- Ca₃LaSbTe₃ [P4/mmm]: r2SCAN meta-GGA formation energy -1.77 eV per atom
- K₂BeS₂ [Ibam]: HSE06 hybrid DFT net magnetic moment 0.00 μB per atom
- sinhalite (MgAlBO₄): HSE06 hybrid DFT theoretical least direct gap 8.41 eV, density 3.46 g/cm³ [experiment: density 3.446 g/cm³ (sinhalite, calculated from X-ray cell)]
- ScPtSi [Pnma]: DFT (PBE) net magnetic moment 0.00 μB per atom
- NbSeBr [P2₁/m]: HSE06 hybrid DFT theoretical band gap 0.00 eV
- RaBaReO₄ [P4/nmm]: r2SCAN meta-GGA net magnetic moment 0.00 μB per atom
- CaMnF₆ [R3̄], element: Li: r²SCAN+U theoretical band gap once filled with Li 1.79 eV
- RbMn₂Zn₂As₃ [P4mm]: HSE06 hybrid DFT theoretical band gap 0.97 eV